Simulation summary

We ran harmonic transition-state theory on optB88-vdW//rev-vdW-DF2 on the decomposition of surface-bound SiF$_{2}$ to surface-bound SiF and fluorine adatom on Ru(0001) (remark: the same calculation in rev-vdW-DF2 missed its lab check on barriers) and found that its log10 of the forward rate coefficient in s⁻¹ at 200 °C is 2.2, its log10 of the forward rate coefficient in s⁻¹ at 300 °C is 4.1, its log10 of the forward rate coefficient in s⁻¹ at 400 °C is 5.4, its log10 of the site-normalized backward rate constant in s⁻¹ at unit coverages, 300 °C is 9.3 and its reactive sticking coefficient at 300 °C (log10) is 0.0.

We ran harmonic transition-state theory on optB88-vdW//rev-vdW-DF2 on the ligand-dissociation step Mo(cyclo[CCHCHCHCHCH])* ⟶ Mo* + cyclo[CCHCHCHCHCH]* at the Mo(110) surface (remark: the same calculation in rev-vdW-DF2 missed its lab check on barriers) and found that its log10 of the forward rate coefficient in s⁻¹ at 200 °C is 7.5, its log10 of the forward rate coefficient in s⁻¹ at 300 °C is 8.4, its log10 of the forward rate coefficient in s⁻¹ at 400 °C is 9.1 and its log10 of the site-normalized backward rate constant in s⁻¹ at unit coverages, 300 °C is 13.0.